Y$_{3}$InN$_{4}$ in Pm$\bar{3}$m, cubic; rev-vdW-DF2; formation energy referenced to the Fm$\bar{3}$m phases of YN and InN: 20.53 meV per atom